With rev-vdW-DF2, we obtain for the band of the symmetric Ge-H stretch of GeH3 bonded to Ge (2 modes per cell) at the reacting site after the step Ge2H6(g) → GeH3* + GeH3* (at two bonded surface atoms (bare Ge and bare Ge)) on otherwise H-passivated (110) surface of Si (in-plane cell area of 1.3 nm²) (remark: the product may have lower forms) a mean bond distance of the stretching bonds of 1.544 Å. Calculations on La in solid solution in hafnium boride (HfB₂) in P6/mmm (element-rich limits at μi = μi(pure element) or where a vacancy formation energy reaches zero, other compounds neglected) with PBEsol on r2SCAN geometries (remark: the same calculation in r2SCAN missed its lab check; may not be converged with the cell's size; this route is in doubt) yield an equilibrium Ea for Hf-vacancy-assisted diffusion from the ground-state site, Hf-rich of 11.55 eV and an equilibrium Ea for Hf-vacancy-assisted diffusion from the ground-state site, B-rich of 8.31 eV. Calculations on Si3Ge (P-4m2) with In on 0.521% of the Si sites (1.9×10²⁰ cm⁻³) (ordered alloy, periodic array of neutral dopants, site beside 2 Si and 2 Ge, at the undoped r2SCAN lattice, site symmetry mm2) with r2SCAN meta-GGA (remark: not checked against measurements; another form is close in energy, and other methods may prefer it) yield a SOC-induced change in E_VBM − EF (undoped host, rigid-band approximation, same hole concentration) of 0.035 eV. With r2SCAN+rVV10, we obtain for polar orthorhombic (Pca21) ZrO2 ((101) film at -3% biaxial strain, uniform polarization reversal with the polar and spacer layers swapping roles) (remark: not checked against measurements) a polarization reversal barrier of 29.1 meV per formula unit, a Psp (half the switching charge along c) of 60.7 μC/cm² and an OOP spontaneous polarization of 45.0 μC/cm². With r2SCAN+rVV10, we obtain for one N2 molecule in a-SnO₂ (at one cell's bottleneck, in a ring of 5 Sn and 5 O atoms, centred 1.75 Å from the nearest atom of the undisturbed glass, closest contact N to O 2.25 Å) (remark: a learned potential made the glass; bonds of the glass change; for the intact gas, which may also react with the glass) a jump distance of 5.9 Å, a max. net displacement of a matrix atom in the diffusion jump of 1.5 Å, a single-hop migration barrier from the shallower site (coarser settings) of 2.29 eV and an ETS − E(deeper site) for that single hop at coarser settings of 3.45 eV. With r2SCAN+rVV10, we obtain for the band of the bend of OH bonded to Ga (the higher in wavenumber of 2 such; one mode per cell) at the reacting site before the step O-H* + SiMe3(NMe2) → O-SiMe3* + HNMe2 on amorphous InGaZnO₄ slab bearing 6.9 OH per square nanometer of surface (in-plane cell area of 1.2 nm²) (remark: not checked against measurements; one small patch, and a learned potential made the glass) an out-of-plane IR intensity per cell of 19 km/mol. With HSE06 hybrid DFT, we obtain for Sc on Si's site next to a vacancy of C in 4H-SiC in P63mc (on the hexagonal site of C and the quasi-cubic site of Si, net spin 0 μB at charge -1 and 1 μB at charge -2) (remark: the spin is unsure; a lower electronic state was found; such energies were too low in their lab check) a vertical electron photoionization energy of the defect in charge state -2 of 0.93 eV and a classical (Franck-Condon) emission energy for radiative hole capture at charge -2 of 2.22 eV. Calculations on an S atom (bonded to O of the surface; accepting an H bond from O) of adsorbed atomic S on α-quartz SiO₂(0001) surface at a geminal hydroxyl coverage of 9.7 nm⁻² (adsorbate coverage of 0.70 per nm²) with HSE06 ΔSCF on r2SCAN+rVV10 geometries (remark: not checked against measurements; at best metastable, as a reacted form is lower) yield a S 2p3/2 binding energy shift relative to S bonded to 2 H in gas-phase H₂S of -2.06 eV. Calculations on the Si–O bond-breaking reaction between the F⁻ ion and Si(OH)₃-OH under aqueous conditions (6 added explicit waters, c(etchant) = 1 mol/L, along the associative path) with B3LYP-D4/C-PCM (remark: this method missed its lab check) yield a rise in G at 25 °C evaluated between the same two points as the ωB97M-V barrier of 66.6 kJ/mol. Calculations on the Nb-Al compound NbAl₃ in I4/mmm (D0₂₂ lattice under equibiaxial tension in (001), out-of-plane stress relaxed) with r2SCAN meta-GGA yield a dilatation (V − V0)/V0 at ε_biaxial = 12% of 18.9 %, a dilatation (V − V0)/V0 at ε_biaxial = 14% of 20.8 % and a dilatation (V − V0)/V0 at ε_biaxial = 16% of 21.1 %. Calculations on an O vacancy with added H near the interface of Al2O3 on GaN(0001) (2.7 Å into the amorphous Al2O3 from interface 1, the Ga face, (0001), of GaN against Al2O3) with HSE06 hybrid DFT (remark: one site in one model; the passivant doesn't stay bonded at the defect; includes a wider rearrangement of the stack; its depth differs with its charge; this method missed its lab check) yield an ε(+3/+1) − E_VBM, GaN of 2.19 eV. With HISS, we obtain for near-interfacial C_i defect in an a-HfO₂/a-InGaZn₄O₇ stack (1.7 Å into the amorphous InGaZn4O7 from interface 2, bonded to 3 O at charge +4, bonded to 2 O + 1 Zn at charge +2, Fermi level at the VBM of amorphous InGaZn4O7, against graphite) (remark: one site in one model; not converged with the cell's size; not checked against measurements) a formation energy of the +4 charge state of -11.93 eV.